Simulation summary

- Pd2Cu3Hg2 (space group Cmmm): r²SCAN mass density 12.31 g/cc, energy relative to competing phases 54 meV/atom, E_coh per atom 3.05 eV/atom, DOS at the Fermi level 0.32 per eV per atom
- Sr13Pd2 (space group P-1): r²SCAN+rVV10 mass density 3.06 g/cc, energy relative to competing phases 3 meV/atom, E_coh per atom 2.47 eV/atom, DOS at the Fermi level 0.62 per eV per atom
- ThRh3Ag2 (space group P-3m1): r²SCAN mass density 12.06 g/cc, E_coh per atom 5.09 eV/atom, DOS at the Fermi level 0.604 per eV per atom
- CsSc3ReRuSn (space group I4/mmm): r²SCAN mass density 6.17 g/cc, E_coh per atom 4.54 eV/atom, DOS at the Fermi level 0.144 per eV per atom
- GeAs (space group R-3m): r²SCAN mass density 5.40 g/cc, energy relative to competing phases 131 meV/atom, E_coh per atom 3.30 eV/atom, DOS at the Fermi level 0.25 per eV per atom [measured: GeAs (tetragonal high-pressure phase (distorted NaCl), quenched, I4mm): density = 6.1 g/cm³ (X-ray density)]
- NaY2F7 (space group R-3m): r²SCAN mass density 3.94 g/cc, energy relative to competing phases 65 meV/atom, E_coh per atom 5.68 eV/atom
- Cs2AgAs (space group Cmcm): r²SCAN+rVV10 mass density 5.24 g/cc, E_coh per atom 2.44 eV/atom
- CoNi2OsRh2IrPt3 (space group P4mm): r²SCAN mass density 16.63 g/cc, energy relative to competing phases 31 meV/atom, E_coh per atom 5.78 eV/atom, DOS at the Fermi level 0.91 per eV per atom
- Li3Ag15IBr17 (space group P31m): r²SCAN+D4 mass density 5.09 g/cc, energy relative to competing phases 67 meV/atom
- TaMoN (space group P4/nmm): revTPSS mass density 13.15 g/cc, DOS at the Fermi level 0.24 per eV per atom
- L21 Ru2FeSn: r²SCAN mass density 10.58 g/cc, energy relative to competing phases -41 meV/atom, E_coh per atom 5.23 eV/atom, DOS at the Fermi level 0.47 per eV per atom
- NaCaZrTaO6 (space group P21): r²SCAN mass density 5.81 g/cc, energy relative to competing phases -17 meV/atom, E_coh per atom 6.65 eV/atom
- CdV2O4(OH)2 (space group Pnma): r²SCAN+U mass density 4.57 g/cc, energy relative to competing phases 32 meV/atom
- Ti4TaN5 (space group I4/m): r²SCAN mass density 7.55 g/cc, energy relative to competing phases 46 meV/atom, E_coh per atom 6.84 eV/atom, DOS at the Fermi level 0.40 per eV per atom
- Sr(VO)2(AsO4)2 (space group P2_12_12_1): r²SCAN+U mass density 4.23 g/cc, energy relative to competing phases -15 meV/atom
- Mg3Hg2Se5 (space group I-4m2): r²SCAN+rVV10 mass density 5.31 g/cc, energy relative to competing phases 32 meV/atom, E_coh per atom 3.00 eV/atom
- NaScPd2 (space group Fm-3m): r²SCAN mass density 6.69 g/cc, E_coh per atom 3.81 eV/atom, DOS at the Fermi level 0.431 per eV per atom
- La3Cu3P4 (space group C2/m), no spin: r²SCAN mass density 5.87 g/cc, E_coh per atom 4.82 eV/atom, DOS at the Fermi level 0.075 per eV per atom
- Hf4Ni3Pd9 (space group P-6m2): r²SCAN mass density 12.74 g/cc, energy relative to competing phases 38 meV/atom, E_coh per atom 5.52 eV/atom, DOS at the Fermi level 0.15 per eV per atom
- MgRhSb (space group Pnma): r²SCAN+rVV10 mass density 7.38 g/cc, energy relative to competing phases 100 meV/atom, E_coh per atom 3.97 eV/atom, DOS at the Fermi level 0.35 per eV per atom
- Co2FeAl (space group P4/mmm): r²SCAN mass density 7.33 g/cc, energy relative to competing phases 31 meV/atom, E_coh per atom 4.79 eV/atom, DOS at the Fermi level 0.21 per eV per atom
- Mo3Sb (space group P4/nmm): r²SCAN mass density 9.19 g/cc, energy relative to competing phases 41 meV/atom, E_coh per atom 4.82 eV/atom, DOS at the Fermi level 0.30 per eV per atom
- Ba3Ge4Te (space group Pnma): r²SCAN+rVV10 mass density 5.02 g/cc, energy relative to competing phases 33 meV/atom, E_coh per atom 4.16 eV/atom
- Mg3Ga10Sn3P16 (space group P-43n): r²SCAN mass density 3.84 g/cc, energy relative to competing phases 22 meV/atom, E_coh per atom 3.51 eV/atom
- HfGe (space group Cmcm): r²SCAN mass density 11.51 g/cc, energy relative to competing phases 23 meV/atom, E_coh per atom 5.79 eV/atom, DOS at the Fermi level 0.30 per eV per atom
- MgHg3Te4 (space group P-43m): r²SCAN+rVV10 mass density 6.86 g/cc, energy relative to competing phases 13 meV/atom, E_coh per atom 2.12 eV/atom
- Ga5O6N (space group P63mc): r²SCAN+rVV10 mass density 5.11 g/cc, energy relative to competing phases 116 meV/atom, E_coh per atom 4.88 eV/atom
- Co3NiGe4 (space group R3): r²SCAN mass density 8.99 g/cc, E_coh per atom 4.33 eV/atom, DOS at the Fermi level 0.444 per eV per atom
- Cd2Hf3S8 (space group P4_332): r²SCAN+rVV10 mass density 5.49 g/cc, energy relative to competing phases 62 meV/atom, E_coh per atom 5.07 eV/atom
- Hf3PbB5 (space group P-6m2): r²SCAN mass density 11.64 g/cc, energy relative to competing phases 42 meV/atom, E_coh per atom 6.77 eV/atom, DOS at the Fermi level 0.21 per eV per atom
- ZrAl2 (space group Imma): r²SCAN mass density 4.44 g/cc, DOS at the Fermi level 0.33 per eV per atom [measured: ZrAl2 (P63/mmc): density = 4.561 g/cm³ (X-ray density)]
- Mg6ScZr5N12 (space group I-4m2): r²SCAN mass density 4.96 g/cc, energy relative to competing phases 42 meV/atom, E_coh per atom 5.72 eV/atom, DOS at the Fermi level 0.23 per eV per atom